Al7InN8 in Cm, monoclinic, substitutional lanthanum on the indium site (La_{In}), ordered phase of the alloy by r²SCAN => nearest-neighbour La–N distance, charge state +1 2.23 Å, magnitude of the La displacement from its lattice site for defect charge +1 0.18 Å, nearest-neighbour La–N distance, charge state 0 2.24 Å, magnitude of the La displacement from its lattice site for defect charge 0 0.04 Å
diamond cubic Si in Fd-3m, interstitial N, charge 0, spin 1/2, about Cs symmetry, nucleus: Si with 4 Si at 2.37 to 2.46 Å, 3.29 Å from the atom with the most spin by DD-PBE0 on HSE06 geometries => Voronoi atomic spin population ρ 0.054 electrons
thermal ALD of Al3Ta on Al-terminated Al3Ta(110) from Ta((CH3)3CN)(N(CH3)2)3, then Al(N(CH3)2)3, then H2, doses: 10 Pa for 2 s then 100 Pa for 10 s then 100 Pa for 10 s, with 5 s purges by a mean-field microkinetic model on RPBE//rev-vdW-DF2 (worse than guessing on published processes) (remark: this model missed its lab check; growth from the precursor alone may be false; the model has no sink for the precursor's carbon, so any that stays limits growth; saturation is unsure, as dense layers rebuild the surface; the cycles deposit an excess of the co-reactant's metal; the co-reactant alone keeps depositing its own metal) => net Al gain per ALD cycle at a substrate temperature of 400 °C 4.0 atoms/nm², net Ta gain per ALD cycle at a substrate temperature of 400 °C 0.00 atoms/nm²
Si0.5Ge0.5(100)(2×1) with one Cl per dimer atom, etch step (*Ge)(*GeCl)(*Si)SiCl + H(g) → (*Ge)(*Si)SiHCl + *GeCl• (H• breaking the Si-Ge dimer bond, from the Si side), surface area of 1.22 nm² per cell by r²SCAN+rVV10 (remark: one random arrangement of the alloy) => Si-H distance of the newly formed bond in the product 1.48 Å